Calculated properties

binary-encounter-Bethe (BEB) theory on Hartree-Fock orbitals with an ωB97M-V threshold predicts that gaseous VCl3(OtBu) (name: (tert-butoxo)trichlorovanadium) (remark: not checked against measurements; its ionization threshold is unsure) has a Maxwellian-averaged ionization rate coefficient at an electron temperature of 2 eV of 2.9e-16 m³/s, a Maxwellian-averaged ionization rate coefficient at an electron temperature of 3 eV of 2.9e-15 m³/s, a Maxwellian-averaged ionization rate coefficient at an electron temperature of 5 eV of 2.3e-14 m³/s and a Maxwellian-averaged ionization rate coefficient at an electron temperature of 10 eV of 1.4e-13 m³/s.
r2SCAN on HSE06 geometries gives Al-site Os (OsAl) in sapphire (Al2O3) (charge +2, spin 3/2, about C3 symmetry, nucleus: Al with 6 O at 1.84 to 1.98 Å, 3.52 Å from the atom with the most spin, mean of 3 alike) a spin density integrated over the atom's Voronoi cell of 0.003 electrons.
PBEsol ΔSCF on r2SCAN+rVV10 geometries predicts that a surface Ru atom (bonded to 9 Ru, and to C of the adsorbate; 1.2 Å below the adsorbate-free surface's top heavy atom) beside intact adsorbed CF3 on Ru(0001) with one hcp-bound O atom per four top-layer Ru atoms (2×2 periodicity) (surface coverage 0.99 nm⁻²) (remark: its lab check passed, but had no case like this) has a Ru 3d5/2 binding energy (referenced to the Fermi level, calibrated to one measured line) of 279.61 eV and a Ru 3d5/2 chemical shift referenced to the substrate's own Ru 3d5/2 line of -0.38 eV.
r2SCAN+rVV10 predicts that the band of the Si-H stretch of SiH bonded to two N and O (one mode per cell) at the reacting site after the step O-SiMe3* + SiH(NMe2)3 → O-SiH(NMe2)2* + SiMe3(NMe2) (earlier: SiMe3(NMe2) binds at O-H and loses NMe2 as HNMe2) on α-cristobalite SiO2(101) with 4.9 single silanols per nm² (1.6 nm² cell) (remark: the product may have lower forms) has a mean bond distance of the stretching bonds of 1.477 Å and a longitudinal Cartesian force constant between the bonded atoms of 16.8 eV/Å².